Computed values

La2FeTe4 in I-4m2 by r2SCAN+rVV10 => density 6.00 g/cm³, energy above competing phases 131 meV/atom, cohesive energy 4.62 eV/atom, states at Fermi level 0.31 per eV per atom
SrCaNi2O4 in I4/mmm, NSP calculation by DFT (r2SCAN) => calculated band gap 0.0 eV
SmAsS in Pnma by the free ion's multiplets => free f ion's effective moment at 300 K 1.6 μB
Rb4NaGeO3(NH)(NH2) in P-1 by hybrid DFT (HSE06) => calculated band gap 3.3 eV